## SrPdNiAl5 [Imm2]
DFT-PBEsol results
bulk elastic modulus: 83 GPa

## Nb4Au3 [P6/mmm]
HISS results
bulk elastic modulus: 196 GPa

## CoRu8 [I4/mmm]
GFN1-xTB (tight binding) results
bulk elastic modulus: 217 GPa

## Mn2NiZn3 [P4/mmm]
MACE-MPA-0 (machine-learned potential) results
bulk elastic modulus: 114 GPa